crystal, space group, case, method, remark, result
Sr(OH)Cl·4H2O, P-1, holes, HSE06 + SOC, "The holes are so heavy that they may hop rather than move in bands, which the calculation assumes", Seebeck coefficient at 900 K (doping 1e+18 per cm³) 823 μV/K; Seebeck coefficient at 900 K (doping 1e+19 per cm³) 624 μV/K; Seebeck coefficient at 900 K (doping 1e+20 per cm³) 426 μV/K; Seebeck coefficient at 900 K (doping 1e+21 per cm³) 226 μV/K
Ba₄Ta₂O₉ (barium tantalum oxide), #176, n-type carriers, r2SCAN + SOC, -, Seebeck coefficient at 900 K (doping 1e+18 per cm³) -740 μV/K; Seebeck coefficient at 900 K (doping 1e+19 per cm³) -542 μV/K; Seebeck coefficient at 900 K (doping 1e+20 per cm³) -344 μV/K; Seebeck coefficient at 900 K (doping 1e+21 per cm³) -153 μV/K
NaScSi2O6, C2/c, electrons, HSE06 + SOC, "The electrons are so heavy that they may hop rather than move in bands, which the calculation assumes", Seebeck coefficient at 900 K (doping 1e+18 per cm³) -840 μV/K; Seebeck coefficient at 900 K (doping 1e+19 per cm³) -642 μV/K; Seebeck coefficient at 900 K (doping 1e+20 per cm³) -443 μV/K; Seebeck coefficient at 900 K (doping 1e+21 per cm³) -243 μV/K
ordered ZnSe₀.₈S₀.₂, #156, n-type carriers, HSE06 + SOC, -, Seebeck coefficient at 900 K (doping 1e+18 per cm³) -394 μV/K; Seebeck coefficient at 900 K (doping 1e+19 per cm³) -204 μV/K; Seebeck coefficient at 900 K (doping 1e+20 per cm³) -74 μV/K
Li₆WN₄ (lithium tungsten nitride), #137, n-type carriers, HSE06 + SOC, -, Seebeck coefficient at 900 K (doping 1e+18 per cm³) -800 μV/K; Seebeck coefficient at 900 K (doping 1e+19 per cm³) -602 μV/K; Seebeck coefficient at 900 K (doping 1e+20 per cm³) -404 μV/K; Seebeck coefficient at 900 K (doping 1e+21 per cm³) -211 μV/K
Y2Zr8O19, P-4m2, holes, r2SCAN + SOC, "The holes are so heavy that they may hop rather than move in bands, which the calculation assumes", Seebeck coefficient at 900 K (doping 1e+18 per cm³) 784 μV/K; Seebeck coefficient at 900 K (doping 1e+19 per cm³) 585 μV/K; Seebeck coefficient at 900 K (doping 1e+20 per cm³) 387 μV/K; Seebeck coefficient at 900 K (doping 1e+21 per cm³) 189 μV/K
SrInAs, Pnma, electrons, r2SCAN + SOC, "The undoped crystal's own electrons and holes change the coefficient by 10 μV/K or more up to 10²⁰ per cm³ at 300 K, up to 10²¹ at 600 K and up to 10²¹ at 900 K, and the second set's often at heavier doping and lower temperature too. Those values hang on the overlap, and on giving electrons and holes the same relaxation time. r2SCAN can close a real gap. HSE06 gives these bands no gap", Seebeck coefficient at 900 K (doping 1e+18 per cm³) -2 μV/K; Seebeck coefficient at 900 K (doping 1e+19 per cm³) -3 μV/K
B₆C, #166, n-type carriers, HSE06 + SOC, -, Seebeck coefficient at 900 K (doping 1e+18 per cm³) -2 μV/K; Seebeck coefficient at 900 K (doping 1e+19 per cm³) -10 μV/K; Seebeck coefficient at 900 K (doping 1e+20 per cm³) -70 μV/K
La₂Be₂GeO₇, #113, n-type carriers, HSE06 + SOC, -, Seebeck coefficient at 900 K (doping 1e+18 per cm³) -557 μV/K; Seebeck coefficient at 900 K (doping 1e+19 per cm³) -360 μV/K; Seebeck coefficient at 900 K (doping 1e+20 per cm³) -176 μV/K; Seebeck coefficient at 900 K (doping 1e+21 per cm³) -51 μV/K
Mg₂Rh₅BeB₂ (magnesium rhodium beryllium boride), #127, n-type carriers, r2SCAN + SOC, "The undoped crystal's own electrons and holes change the coefficient by 10 μV/K or more up to 10²¹ per cm³ at 300 K, up to 10²¹ at 600 K and up to 10²¹ at 900 K, and the second set's often at heavier doping and lower temperature too. Those values, of which some even have their sign reversed, hang on the overlap, and on giving electrons and holes the same relaxation time. r2SCAN can close a real gap", Seebeck coefficient at 900 K (doping 1e+18 per cm³) 8 μV/K; Seebeck coefficient at 900 K (doping 1e+19 per cm³) 8 μV/K; Seebeck coefficient at 900 K (doping 1e+20 per cm³) 8 μV/K; Seebeck coefficient at 900 K (doping 1e+21 per cm³) 9 μV/K
Sr2SnO4, Cmce, holes, HSE06 + SOC, -, Seebeck coefficient at 900 K (doping 1e+18 per cm³) 894 μV/K; Seebeck coefficient at 900 K (doping 1e+19 per cm³) 696 μV/K; Seebeck coefficient at 900 K (doping 1e+20 per cm³) 497 μV/K; Seebeck coefficient at 900 K (doping 1e+21 per cm³) 302 μV/K
Ba₅Sb₄ (barium antimonide), #64, n-type carriers, r2SCAN + SOC, "The undoped crystal's own electrons and holes change the coefficient by 10 μV/K or more up to 10¹⁹ per cm³ at 600 K and up to 10²⁰ at 900 K, and the second set's often at heavier doping and lower temperature too. Those values, of which some even have their sign reversed, hang on the gap, and on giving electrons and holes the same relaxation time. r2SCAN usually makes a gap too narrow. HSE06 gives these bands a gap of 0.69 eV", Seebeck coefficient at 900 K (doping 1e+19 per cm³) 3 μV/K
Sm₃AlC (samarium aluminum carbide), #221, hole transport, HSE06, -, Seebeck coefficient at 900 K (doping 1e+18 per cm³) 26 μV/K; Seebeck coefficient at 900 K (doping 1e+19 per cm³) 27 μV/K; Seebeck coefficient at 900 K (doping 1e+20 per cm³) 40 μV/K; Seebeck coefficient at 900 K (doping 1e+21 per cm³) 115 μV/K
ZnS (zinc sulfide), #186, hole transport, HSE06 + SOC, -, Seebeck coefficient at 900 K (doping 1e+18 per cm³) 726 μV/K; Seebeck coefficient at 900 K (doping 1e+19 per cm³) 528 μV/K; Seebeck coefficient at 900 K (doping 1e+20 per cm³) 332 μV/K; Seebeck coefficient at 900 K (doping 1e+21 per cm³) 153 μV/K
ZrTi₂N₄ (zirconium titanium nitride), #63, hole transport, HSE06 + SOC, -, Seebeck coefficient at 900 K (doping 1e+19 per cm³) -5 μV/K
beta-InSe, P63/mmc, electrons, r2SCAN + SOC, -, Seebeck coefficient at 900 K (doping 1e+20 per cm³) -94 μV/K